{"compound": "product complex of the gas-phase ligand exchange Ru(Me-amd)2(CO)2 + SiH2I2 → Ru(Me-amd)I(CO)2 + SiH2IN(C(CH3)(NCH3))(CH3)", "system": "singlet; Me-amd: N,N'-dimethylacetamidinate", "method": "PBE0-D3(BJ)//ωB97X-D3(BJ)", "remark": "not checked against measurements", "ΔH(298 K) relative to separated reactants [kJ mol⁻¹]": -122.9}
{"compound": "InGaZnO4 (amorphous, surface OH: 6.9 nm⁻²)", "system": "band of the O-H stretch of weakly hydrogen-bonded OH bonded to two Zn (one mode per cell) at the reacting site after the step O-H* + TiCl4 → O-TiCl3* + HCl, computational cell 1.2 nm² in area", "method": "rev-vdW-DF2", "remark": "not checked against measurements; one small patch, and a learned potential made the glass; the product may have lower forms", "infrared intensity per cell for polarization perpendicular to the surface [km/mol]": 22}
{"compound": "ZrSiO4", "space_group": "I41/amd", "system": "N on O's site next to P on Si's site, charge 0, atom: N with 1 P at 1.56 Å and 2 Zr at 2.12 to 2.23 Å, part of the defect", "method": "r2SCAN", "QTAIM atomic charge of N in the ground state [e]": -1.90}
{"compound": "amorphous In-Ga-Zn oxide (In:Ga:Zn = 4:1:1)", "system": "O atom (bonded to 1 In, 1 Ga and 1 Zn; 2.80 Å from the defect) at an O vacancy holding two H (charge +2; as one H on metal and a hydroxyl; the missing O was bonded to 4 In; nearest metals In at 2.1 Å, In at 2.3 Å, In at 2.5 Å, In at 2.6 Å and Ga at 3.3 Å)", "method": "r2SCAN", "remark": "not checked against measurements; a learned potential made the glass; without the cell's charged background, about 0.2 eV higher per unit of positive charge; with the core hole its sign may differ", "initial-state ΔBE(O 1s) vs. the O mean in the defect-free film [eV]": -0.11, "initial-state oxygen 1s core-electron binding energy minus that of the same atom without the defect [eV]": 0.08}
{"compound": "Sn at the coincidence interface of Ir(111) with Ta-terminated WC-type TaN(0001)", "system": "most stable site, one solute atom per 1.02 nm², matched at 16:13 surface cells, rotated by 13.9°, TaN strained by 2.7% and 2.7%", "method": "r2SCAN", "remark": "an idealized interface, with no sites tried inside the TaN", "d_min(Sn-Ir) at the Sn solute [Å]": 2.74, "QTAIM charge of the Sn solute [e]": 1.08, "atomic volume of the Sn solute (Voronoi) [Å3]": 15.6}
{"compound": "CH3-passivated Si(111) with one CH3 per outermost Si atom", "system": "etch step (*Si)3Si(CH3) + HF(g) + H2O(g) → (*Si)2SiF(CH3) + *SiH + H2O(g) (HF breaking the Si-Si back bond, with H2O as the proton's relay), simulation box with 1.15 nm² in-plane area", "method": "r²SCAN+rVV10", "remark": "not checked against measurements", "ΔE_rxn (separated reactants → separated products, best site found) [eV]": -0.07}
{"compound": "bare Ru(0001)", "system": "band of the antisymmetric deformation of CH3 bonded to Pt (6 modes per cell) at the reacting site after the step Pt(MeCp)Me3 → C9H15Pt* + H* (Pt(MeCp)Me3 dissociates at a C-H bond of the ring's methyl), 1.0 nm² cell", "method": "PBEsol", "remark": "such values missed their lab check in r2SCAN+rVV10; the product may have lower forms", "intensity-weighted mean harmonic frequency [cm^-1]": 1377}
{"compound": "hydroxylated α-cristobalite SiO2(101) (single silanols, 4.9 OH/nm²)", "system": "band of the O-H stretch of weakly hydrogen-bonded OH bonded to Si (one mode per cell) at the reacting site before the step O-HfCl3* + NH3 → O-HfCl2(NH2)* + HCl (earlier: HfCl4 binds at O-H and loses Cl as HCl), computational cell 1.6 nm² in area", "method": "rev-vdW-DF2", "remark": "such values missed their lab check in r2SCAN+rVV10", "harmonic frequency [cm^-1]": 3642}
{"compound": "reaction Co(Me-amd)2* → Co(CH3NC(CH2)NCH3)(Me-amd)* + H* on Si-terminated CoSi2(111) precovered with 8.1 Cl per nm²", "system": "1.49 nm² cell, Me-amd: N,N'-dimethylacetamidinate", "method": "harmonic transition-state theory on RPBE//rev-vdW-DF2", "remark": "the surface itself rearranges; may be too fast, as any rise to the separated fragments isn't counted", "common logarithm of the reaction probability per surface collision from the gas phase at 300 °C, layer blocking not included": -31.9}
{"compound": "alpha-SnO", "system": "Ga atom occupying a Sn lattice site", "method": "DD-RSH-CAM", "remark": "an unsure finite-size correction; may be too deep; a charge may not be stable; the host's gap may be too wide; this method missed its lab check", "(-/0) level relative to the valence band maximum [eV]": 0.27}
{"compound": "amorphous 3:1:1 indium-gallium-zinc oxide", "system": "O atom (bonded to 3 In at 2.05 to 2.18 Å), pristine, quenched model 8", "method": "r²SCAN with semicore states", "remark": "such values missed their lab check; a learned potential made the glass", "¹⁷O C_Q [MHz]": 5.14}
{"compound": "amorphous 3:2:1 indium-gallium-zinc oxide", "system": "O atom (bonded to 1 In and 2 Ga; 2.62 Å from the defect) at interstitial H (charge -1; as H on metal; nearest metals In at 1.8 Å, Ga at 2.0 Å, Zn at 2.0 Å, Ga at 2.8 Å and Ga at 3.1 Å)", "method": "r2SCAN", "remark": "such values missed their lab check; a learned potential made the glass; usually not the lowest form at this charge; the sign means little, as η is near 1", "¹⁷O C_Q [MHz]": -4.31, "EFG asymmetry parameter η": 0.90}
{"compound": "amorphous In-Zn oxide (In:Zn = 1:3)", "system": "Zn atom (with a share of the trapped electrons; neighbours O at 2.01, 2.05, 2.06 and 2.29 Å; nearest metal Zn at 2.63 Å; 1.67 Å from the defect) at an O vacancy with one H 2.5 Å away (charge -1; as H on metal; the missing O was bonded to 1 In and 3 Zn; the metals nearest to the vacant site are Zn at 1.5 Å, Zn at 1.7 Å, In at 2.1 Å, Zn at 2.1 Å and Zn at 3.1 Å)", "method": "r2SCAN", "remark": "not checked against measurements; a learned potential made the glass; it may ionize in a larger cell; metals trap two of the electrons, and in HSE06 such forms are almost never as stable as charge +1; without the cell's charged background, about 0.2 eV higher per unit of positive charge; with the core hole its sign may differ", "initial-state ΔBE(Zn 1s) vs. the Zn mean in the defect-free film [eV]": 0.71, "initial-state zinc 1s core-electron binding energy minus that of the same atom without the defect [eV]": 1.13}
{"compound": "HCHO* → HCO* + H* on Al/Cu-terminated η2-CuAl(001) (axes b < c < a)", "method": "RPBE//rev-vdW-DF2", "remark": "not checked against measurements", "reaction energy relative to isolated adsorbed species, without coadsorbate interactions [eV]": 0.69}
{"compound": "oxygen interstitial close to the amorphous SiO2/amorphous InGaZnO4 interface", "system": "4.7 Å into the amorphous InGaZnO4 from interface 1, bonded to 1 Ga + 1 In + 1 O at charge +2, bonded to 2 Ga + 2 In at charge -2, Fermi level at the VBM of amorphous InGaZnO4, against O2 molecules", "method": "HSE06", "remark": "one site in one model; includes a wider rearrangement of the stack; not converged with the cell's size; not checked against measurements", "E_f (q = -1) [eV]": 3.64, "E_f (q = -2) [eV]": 4.94}
{"compound": "orthorhombic TiSi2", "space_group": "Cmcm, orthorhombic", "system": "La atom occupying a Ti lattice site", "method": "r2SCAN", "remark": "not checked against measurements", "heat of solution of lanthanum (references: bulk La and bulk Ti) [eV]": 3.50}
{"compound": "the aqueous cleavage of the Ge-O bond of Ge(GeH3)3-OGeH3 (a cluster model of germanium's native oxide) by F⁻", "system": "3 further explicit waters, etchant at 1 mol/L, associative path", "method": "ωB97M-V/SMD//B3LYP-D4", "remark": "this method missed its lab check", "Gibbs energy change ΔG for forming the prereaction complex from the separated reactants at 25 °C [kJ mol⁻¹]": 31.0, "ΔG of the adduct intermediate with respect to the separate reactants at 25 °C [kJ mol⁻¹]": 39.1, "free energy of the product complex with respect to the isolated reactants at 25 °C [kJ mol⁻¹]": 51.8}
{"compound": "Si0.5Ge0.5(100) with all dimers as OH–Si–Ge–H, alternating in orientation along the row", "system": "C atom (in C5H2F6O2; bonded to O and 2 C) of reacted hexafluoroacetylacetone (enol) (inserted into a surface Ge-Si bond), adsorbed at an areal density of 0.82/nm²", "method": "r²SCAN on r²SCAN+rVV10 geometries", "remark": "one random arrangement of the alloy; other products may be lower; less sure, as electrons probably drifted into a level that the hole pulls down", "C Bader charge (core-hole state, incl. hole charge) [e]": -0.52, "Bader electrons gained by the adsorbate upon core-hole creation (overestimates the charge transfer)": 0.27}
{"compound": "hexagonal La2O3", "system": "complex formed by a Sr atom occupying a La lattice site and a Si atom occupying a La lattice site, charge +1, spin 1/2, about C1 symmetry, nucleus: La with 7 O at 2.35 to 2.70 Å, 2.7 Å from the atom with the most spin", "method": "PBEsol on HSE06 geometries", "remark": "a lower, rearranged state exists", "local spin population from Voronoi analysis [electrons]": -0.005}
{"compound": "single PtS2 sheet placed on a single polar sheet of CuGaP2Se6", "system": "polar layer strained into a √3×√3 on 1×1 coincidence cell at 30° rotation, its side without copper facing PtS2 and its dipole pointing the opposite way", "method": "HSE06 on r²SCAN+rVV10 geometries", "remark": "not checked against measurements; the polarity is only the starting one, as the polar layer doesn't keep both", "VBM relative to the vacuum level above, at K of the folded supercell Brillouin zone [eV]": -5.758, "layer-resolved VBM weight (layer 1, numbered bottom to top) [%]": 99, "layer-resolved VBM weight (layer 2, numbered bottom to top) [%]": 1, "conduction band minimum relative to the vacuum above (at 0.67 of the way from Γ to K in the supercell's folded zone) [eV]": -4.361, "proportion of the conduction-band-edge state localised in layer 1 from the bottom [%]": 4, "proportion of the conduction-band-edge state localised in layer 2 from the bottom [%]": 96}
{"compound": "N vacancy near the interface of Si3N4 deposited on the polar faces of Al0.25Ga0.75N", "system": "5.5 Å inside a-Si3N4, from interface 1, the metal face (0001) of Al0.25Ga0.75N against Si3N4, at a 3-fold Si-coordinated site", "method": "HSE06", "remark": "one site in one model; a metastable level; the defect moves or rebonds away from this site; this method missed its lab check; includes rebonding", "vertical charge transition level above the Al0.25Ga0.75N VBM (charge 0 → -1) [eV]": 3.11, "Franck-Condon relaxation energy in charge state -1 after the vertical transition from 0 [eV]": 1.21, "vertical charge transition level above the Al0.25Ga0.75N VBM (charge -1 → 0) [eV]": 0.68, "Franck-Condon relaxation energy in charge state 0 after the vertical transition from -1 [eV]": 1.22, "ΔQ (0/-1) [amu^½ Å]": 4.9}
{"compound": "AlN(0001), with OH on three in four of the top Al atoms and H2O on the rest", "system": "surface O atom (bonded to H and Al, and to Hf of the adsorbate; donating an H bond to O; 0.1 Å above the adsorbate-free surface's top heavy atom) beside reacted Hf(NMe2)4 (turned into C8H26HfN4 (with H2 from the slab, on O)), coverage 1.00 per nm²", "method": "HSE06 ΔSCF on r²SCAN+rVV10 geometries", "remark": "its lab check passed, but had no case like this; the slab has an unscreened polarization field; the surface is metastable, as it has a lower form; the slab's own field lowers the top's lines by roughly 0.55 eV against the substrate's; other products may be lower", "O 1s binding energy (referenced to the vacuum level of the adsorbate-free surface, calibrated to one measured line) [eV]": 537.03}
{"compound": "a P vacancy with added O near the interface of Al2O3 on In-terminated InP(001)", "system": "2.0 Å into the InP from interface 1, the upper cation-terminated (001) face of InP against Al2O3", "method": "HSE06", "remark": "one site in one model; this method missed its lab check", "isotropic hyperfine coupling constant A_iso of the 115In nucleus with the most spin density, charge state 0 [MHz]": 3132.9}
{"compound": "TaN", "space_group": "P-6m2", "system": "free-standing 1.3 nm thick (0001) film, 9 atomic layers, both faces Ta-terminated, with 6.7 F atoms/nm² adsorbed in an ordered layer on the top face, 300 K, current along [1-100]", "method": "r2SCAN", "remark": "not checked against measurements; a slightly lower magnetic state may exist; for the clean film: magnetic here, unlike the bulk, perhaps spuriously; for the clean film: functionals differ widely on its moments; for the clean film: not relaxed again in its lowest spin state; for the clean film: another spin state competes", "fraction of the adsorbate-free film's ballistic conductance along the same lattice direction": 0.833}
{"compound": "the gas-phase ligand exchange SiH2Br2 + SiH4 → SiH3Br + SiH3Br", "method": "ωB97M-V//ωB97X-D3(BJ)", "ratio of the Eckart tunneling-corrected to the uncorrected rate constant for the highest TS at 100 °C": 1, "ratio of the Eckart tunneling-corrected to the uncorrected rate constant for the highest TS at 200 °C": 1, "ratio of the Eckart tunneling-corrected to the uncorrected rate constant for the highest TS at 300 °C": 1, "ratio of the Eckart tunneling-corrected to the uncorrected rate constant for the highest TS at 400 °C": 1}
{"compound": "cubic MgO", "space_group": "Fm-3m, cubic", "system": "complex formed by a Sc atom occupying a Mg lattice site and a Li atom occupying a Mg lattice site, lowest-energy structure taken separately for each charge", "method": "HSEsol", "remark": "not checked against measurements", "minimum principal component of the elastic dipole tensor for q = 0 (positive = expansive) [eV]": 2.7, "middle principal value of the elastic dipole tensor Pij at q = 0 (positive = expands the crystal) [eV]": 3.1, "highest principal component of the elastic dipole tensor, P_max (charge state 0, positive for expansion of the host) [eV]": 3.4}
{"compound": "AbA–BcB–CaC–BcB–AbA–BcB-stacked 6-layer WS2 slab", "system": "atomic planes listed from the bottom, A/B/C for anions and a/b/c for cations", "method": "r²SCAN+rVV10", "lattice constant (fixed at the monolayer value) [Å]": 3.173, "Δφ (electrostatic potential in vacuum, above minus below) [mV]": -52.4, "perpendicular 2D polarization P⊥ (positive from bottom to top) [pC/m]": -0.464}
{"compound": "TiF2 adsorbed on Al-terminated Al3Ti(110) precovered with 10.7 C per nm²", "system": "slab area 1.4 × 10⁻¹⁴ cm² per cell", "method": "rev-vdW-DF2", "remark": "the surface itself rearranges; the layer rearranges into a lower form than its reference; an adsorbed state may be short-lived; the layer has a lower arrangement that the search missed; may include a further rebuilding of the surface", "shortest interfacial Ti–Al bond, adsorbate Ti to surface Al [Å]": 2.45, "shortest adsorbate-surface Ti-Ti bond length [Å]": 2.92, "shortest interfacial F–Al bond, adsorbate F to surface Al [Å]": 1.79, "longest titanium-fluorine bond length in the adsorbate [Å]": 2.11}
{"compound": "CCHC(a) → CHC(a) + C(a) on Rh(111) precovered with 6.0 × 10¹⁴ N atoms/cm²", "system": "slab area 1.01 × 10⁻¹⁴ cm² per cell", "method": "RPBE//rev-vdW-DF2", "remark": "not checked against measurements; the layer has a lower arrangement that the search missed", "reaction energy relative to isolated adsorbed species, without coadsorbate interactions [eV]": 0.77}
{"compound": "5-coordinated surface site of FeF3 (01-12)", "system": "reaction Fe(CH3)* + 2 F* → Fe vacancy + FeF2(CH3)(g) at a top Fe atom (originally bonded to 5 F), periodic surface cell, 1.33 nm² in area", "method": "rev-vdW-DF2//r²SCAN+rVV10", "remark": "not checked against measurements; its electronic state is in doubt", "desorption energy of the volatile etch product [eV]": 3.63}
{"compound": "orthorhombic MoN", "space_group": "Pnma, orthorhombic", "system": "interstitial C, a further low-energy position, kick-out configuration with C in place of N and host N off its regular sites, C neighboring 6 Mo and lying 0.07 Å off the closest ideal N site", "method": "PBEsol on rescaled r²SCAN geometries", "remark": "not checked against measurements", "E − E_min, E_min being r2SCAN's most stable C site (6 Mo neighbours, host N off its ideal sites), without zero-point correction [eV]": 0.02}
{"compound": "the gas-phase dissociation Co(CO)2(NO)(PMe3) → Co(CO)2(NO) + PMe3", "method": "ωB97M-V//ωB97X-D3(BJ)", "remark": "not checked against measurements; spin-contaminated", "BDE at 0 K [eV]": 1.58}